Calculations on LaY$_{2}$Ni$_{9}$(10$\bar{1}$1) (R$\bar{3}$m) (terminated by a half-occupied layer of La over Ni) with r2SCAN meta-GGA yield an outward relaxation of surface La atoms relative to the slab center of -0.20 Å.
Calculations on the (101) surface of SrHg2 (Imma) (ending in Sr over 2 Hg) with r2SCAN meta-GGA yield an outward relaxation of surface Sr atoms relative to the slab center of -0.42 Å.
Calculations on L21 Rh$_{2}$MnGe(1 0 0) (terminated by a half-occupied layer of MnGe over 2 Rh) with r2SCAN meta-GGA yield an outward relaxation of surface Mn atoms relative to the slab center of -0.03 Å and an outward relaxation of surface Ge atoms relative to the slab center of -0.27 Å.
With r2SCAN+rVV10, we obtain for Bi$_{3}$GaS$_{6}$(1 1 0) (Cmc2$_{1}$) (terminated by S over Bi, S and S) an outward relaxation of surface S atoms relative to the slab center of 0.11 Å.